DFT results

* Sr2MnSbSe5 in Cmc21: r2SCAN+rVV10 d(log moment)/d(log volume) 0.13, bulk modulus of elasticity 43.4 GPa
* Y2NiAl6Si4 in R-3m: DFT (r2SCAN) Ni–Al nearest-neighbor distance 2.38 angstrom, Al–Si nearest-neighbor distance 2.47 angstrom, Y–Si nearest-neighbor distance 2.91 angstrom
* InAg2GdO4 in P-3m1: DFT (r2SCAN) average spin moment per Gd atom including induced moments 7 Bohr magnetons
* Fe5As4 in I4/m: DFT (r2SCAN) V/N 15 Å3/atom